Simulation summary

Calculations on UPdSrO6 [P-31c, trigonal] with r²SCAN yield a distance between the nearest palladium and oxygen atoms of 2.01 Å, a distance between the nearest uranium and oxygen atoms of 2.09 Å and a distance between the nearest strontium and oxygen atoms of 2.52 Å.